Computed values

According to HSE06, CaMg2P2O8 (P-3) has a theoretical band-gap energy of 6.84 eV. At the LDA level, B2PSb (R3m, No. 160) ([0001] axis strained by +1.5%, remaining dimensions unchanged) shows an energy difference ΔE with respect to the unstrained lattice of 3.200 meV atom⁻¹ and a uniaxial stress σ (positive in tension) of 4.610 GPa. According to HSE06, BaPdH6 (R-3m, No. 166) has a formation energy of -0.34 eV atom⁻¹. At the GFN1-xTB (tight binding) level, B4NP2As (Pm, No. 6) shows a min. optical phonon freq. at Γ (imag. as negative) of 170.3 1/cm. According to PBEsol, Y2ScAl6 (P6/mmm) has a min. optical phonon freq. at Γ (imag. as negative) of 136.6 1/cm, a basal-plane resistivity due to electron-phonon scattering at 300 K of 22.67 μΩ·cm, a phonon-limited resistivity along the c axis at 300 K of 13.59 μΩ·cm, an e-ph coupling constant of 0.275 and an electron mean free path (EMFP) at 300 K of 10.01 nm. At the HSE06 level, MgAlGaO4 (Cmc21, No. 36) shows a theoretical density of 4.920 g cm⁻³, a mean distance to the closest neighbouring atom of 1.916 Å, an a-axis length of 2.820 Å, a unit-cell parameter b of 9.341 Å, a c lattice constant of 9.483 Å and an average bond length from Al to its 6 closest atoms of 1.923 Å. According to PBEsol, SnPbGe2 (Pmc21, No. 26) ((001) biaxial strain, ε = -1.6%) has a theoretical band-gap energy of 0.00 eV. At the LDA level, Ca2SnTe3 (Immm, No. 71) shows a transverse elastic wave velocity in the polycrystal of 2.218 km/s and a Debye temperature ΘD from the average sound velocity of 235.4 K. At the r2SCAN level, Si2CGe (P63mc) (-1.5% biaxial strain in the (0001) plane) shows a density of electronic states g(E) within roughly 0.2 eV on either side of the Fermi level of 0.172 states/eV per atom, an energy difference ΔE with respect to the unstrained lattice of 4.917 meV atom⁻¹ and a mean biaxial stress (tension positive) of -3.494 GPa. According to r2SCAN, Mo2RhAl (P4/mmm, No. 123) has a theoretical density of 9.044 g cm⁻³, a mean distance to the closest neighbouring atom of 2.577 Å, an a-axis length of 3.644 Å, a c lattice constant of 4.450 Å and an avg. NN distance at the Al site (12 neighbors) of 2.776 Å. According to r2SCAN+D3(BJ), Pt3Se4Te2 (P3m1, No. 156) (-0.8% uniaxial strain parallel to [11-20]) has a cell volume per atom of 21.9 Å³/atom. According to RPA@r2SCAN, CaBiSbTiO6 (R3, No. 146) has a formation energy of -2.24 eV atom⁻¹.